Task: estimate the PET-OMat-S (machine-learned potential) result for PbS6SeZn6 (#160).
Answer: volume 22.4 A^3/atom

Task: estimate the LDA result for CaHfSiO5 (C2/c).
Answer: volume 12.1 A^3/atom

Task: estimate the PET-MAD-S 1.6 (machine-learned potential) result for Al3CuRu2W2 (#99).
Answer: volume 14.4 A^3/atom

Q: What does MS-B86bl give for Au2InY3 (#123) (-2% biaxial strain in the (100) plane)?
A: The volume is 23.9 A^3/atom.